Calculated properties

crystal & space group & system & functional & remark & result \\
\hline
wurtzite ZnO & P63mc & S on O's site next to a vacancy of O, charge +1, spin 1/2, about Cs symmetry, nucleus: Zn with 3 O at 1.93 to 1.94 Å, 3.07 Å from the atom with the most spin, mean of 2 alike & DD-PBE0 on HSE06 geometries & this charge is never the stable one; the isotropic part lacks core polarization & a$_{iso}$(⁶⁷Zn) 78.1 MHz; axial component (A∥ − A$_{iso}$)/2 of the ⁶⁷Zn hyperfine tensor 6.48 MHz \\
CH$_{3}$CH$_{2}$I* → CH$_{3}$CHI* + H* on Ru(0001) precovered with 2.0 CH$_{2}$CHCHCH$_{2}$/nm² & - & lateral cell area: 1.02 nm² & harmonic transition-state theory on rev-vdW-DF2 & this method missed its lab check on clean surfaces' barriers; any barrier to entering the layer is left out; only an estimate, as no saddle converged; further bonds break past the saddle & decadic logarithm of the reactive sticking coefficient at 300 °C in the absence of blocking by the layer -4.0 \\
H_i defect in amorphous In-Ga-Mg oxide, cation ratio In:Ga:Mg = 1:1:1 & - & total charge 0, r(H–Ga) = 2.02 Å, r(H–Mg) = 2.33 Å, r(H···O) = 1.90 Å to the nearest O & r²SCAN & a learned potential made the glass & Q$_{B}$(H) -0.16 e \\
zinc-blende ZnS & F-43m & Al on Zn's site next to a vacancy of Zn, charge -1, atom: S with 1 Al at 2.21 Å and 2 Zn at 2.31 Å, 2.2 Å from the defect & r²SCAN & - & ground-state Bader charge of S -1.16 e; Δq$_{Bader}$(S) relative to the pristine bulk -0.22 e \\